formula & space group & theory & result \\
\hline
Dy3NiGaS7 & P63 & r2SCAN shifted to the HSE06 gap & ordinary-ray index of refraction at a wavelength of 589 nm 2.60; refractive index for 589 nm light polarised parallel to the c-axis 2.68 \\
Tc$_2$Sr$_3$O$_7$ & I4/mmm & r2SCAN shifted to the HSE06 gap & ordinary-ray index of refraction at a wavelength of 589 nm 2.56; refractive index for 589 nm light polarised parallel to the c-axis 2.37 \\
CsHgIrF6 & P312 & r2SCAN shifted to the HSE06 gap + spin-orbit coupling & ordinary-ray index of refraction at a wavelength of 589 nm 2.53; refractive index for 589 nm light polarised parallel to the c-axis 1.56 \\
RbP$_2$IO$_8$ & C2/m & r2SCAN shifted to the HSE06 gap & refractive index n at 31° from [100] (λ = 589 nm) 1.89; b-axis refractive index at 589 nm 1.99; refractive index at 589 nm at 25° to the c axis 2.02 \\
PbIn2O5 & Cmcm & r2SCAN shifted to the HSE06 gap & real part of the refractive index for E ∥ a at 589 nm 2.17; b-axis refractive index at 589 nm 2.24; refractive index for 589 nm light polarised parallel to the c-axis 2.36 \\
CoPO$_4$ & C222$_1$ & r2SCAN+U shifted to the HSE06 gap & real part of the refractive index for E ∥ a at 589 nm 1.91; b-axis refractive index at 589 nm 1.91; refractive index for 589 nm light polarised parallel to the c-axis 1.93 \\
Cs$_5$PTe & P4/mmm & r2SCAN+rVV10 shifted to the HSE06 gap & ordinary-ray index of refraction at a wavelength of 589 nm 3.13; refractive index for 589 nm light polarised parallel to the c-axis 2.82 \\
Cd2CoBr6 & P-31m & r2SCAN+U+rVV10 shifted to the HSE06 gap & ordinary-ray index of refraction at a wavelength of 589 nm 2.06; refractive index for 589 nm light polarised parallel to the c-axis 2.01 \\
Ta$_2$CuLaO$_7$Br & P4/mmm & r2SCAN shifted to the HSE06 gap & ordinary-ray index of refraction at a wavelength of 589 nm 2.60; refractive index for 589 nm light polarised parallel to the c-axis 2.20 \\
InAsO4 & I41/a & r2SCAN shifted to the HSE06 gap & ordinary-ray index of refraction at a wavelength of 589 nm 2.01; refractive index for 589 nm light polarised parallel to the c-axis 1.97 \\
MgTiI4 & P2/m & r2SCAN+U+rVV10 shifted to the HSE06 gap & refractive index along c* at a wavelength of 589 nm 2.12; real part of the refractive index for E ∥ a at 589 nm 2.19; b-axis refractive index at 589 nm 2.20 \\
Ti$_4$Pb$_3$BaO$_{12}$ & Pmm2 & r2SCAN shifted to the HSE06 gap & real part of the refractive index for E ∥ a at 589 nm 2.43; b-axis refractive index at 589 nm 2.43; refractive index for 589 nm light polarised parallel to the c-axis 2.42 \\